According to DFT-PBEsol, InGa3Sb4 in P-43m (remark: doubtful: the k-mesh, or the interpolation on it, may be too coarse) has a ΘD (elastic) of 186.1 K. According to MACE-MPA-0 (machine-learned potential), GeSi5 in C2/m has a ΘD (elastic) of 491.9 K. According to PET-MAD-S 1.6 (machine-learned potential), Mg6SeSTe4 in C2/m has a ΘD (elastic) of 322.8 K. According to GFN1-xTB (tight binding), Si3Ge in P-4m2 has a ΘD (elastic) of 451.8 K. According to DFT-PBE, Cd4Te3S in P-43m has a ΘD (elastic) of 165.1 K. At the PET-OMat-S (machine-learned potential) level, HfTiSi2Ge2 in P2 shows a ΘD (elastic) of 440.4 K. At the DFT-PBE level, BaAlBTiO6 in R3 shows a ΘD (elastic) of 342.5 K. At the DFT-PBE level, Ga4PAs2Sb in Cm (remark: doubtful) shows a ΘD (elastic) of 315.9 K. According to DFT-PBEsol, GeSiAs2O in Cc has a ΘD (elastic) of 288.6 K. Experimentally, SiC (F-43m) has a Debye temperature of 1200 K (3C, 300 K). At the DFT-PBE level, 3C-silicon carbide shows a ΘD (elastic) of 1148 K. According to DFT-PBEsol, In6As5Sb in Cm (remark: doubtful) has a ΘD (elastic) of 213.6 K. At the SevenNet-l3i5 (machine-learned potential) level, W2NbC3 in Cm shows a ΘD (elastic) of 545.6 K. According to DFT-r2SCAN, Cs2LiGaH4F2 in C2/m has a ΘD (elastic) of 241.3 K. At the DFT-PBE level, Sc4AlN5 in C2/m shows a ΘD (elastic) of 882.5 K. At the SevenNet-l3i5 (machine-learned potential) level, Hf5N5S2 in C2/m shows a ΘD (elastic) of 365.5 K. According to SevenNet-l3i5 (machine-learned potential), Ga2AlPAs2 in Cm has a ΘD (elastic) of 327.1 K. At the PET-MAD-S 1.6 (machine-learned potential) level, Ge4Te3S in Pm-3m shows a ΘD (elastic) of 290.2 K. At the MACE-MPA-0 (machine-learned potential) level, Sn3Si in P-4m2 shows a ΘD (elastic) of 176.3 K. According to DFT-PBE, MgCd2Pr in Fm-3m has a ΘD (elastic) of 214.0 K. At the DFT-PBE level, zinc-blende SiGe in F-43m shows a ΘD (elastic) of 445.3 K. At the SevenNet-0 (machine-learned potential) level, InGaAl2O6 in R3 shows a ΘD (elastic) of 600.3 K. According to PET-OMat-S (machine-learned potential), Ge5Si2C5 in Pm has a ΘD (elastic) of 621.3 K. At the MACE-MPA-0 (machine-learned potential) level, ZrVS4 in Pc shows a ΘD (elastic) of 337.9 K. According to DFT-PBE, KAgIn2Se4 in I-4 has a ΘD (elastic) of 116.2 K.